First-principles data

r²SCAN gives La2Ag3Ga5 (space group Ibam) a 4s-projected electron count per Ga site in the occupied bands of 1.2, an occupied Ga 4s band centre relative to E$_{F}$ of -6.42 eV, a 4p-projected electron count per Ga site in the occupied bands of 2.3 and an occupied Ga 4p band centre relative to E$_{F}$ of -2.72 eV.
r²SCAN gives LaYMgZn (space group P4mm) a 5d-projected electron count per La site in the occupied bands of 2.7, an occupied La 5d band centre relative to E$_{F}$ of -1.25 eV, a 4f-projected electron count per La site in the occupied bands of 0.1, an occupied La 4f band centre relative to E$_{F}$ of -0.77 eV, a 4d-projected electron count per Y site in the occupied bands of 2.5 and an occupied Y 4d band centre relative to E$_{F}$ of -1.36 eV.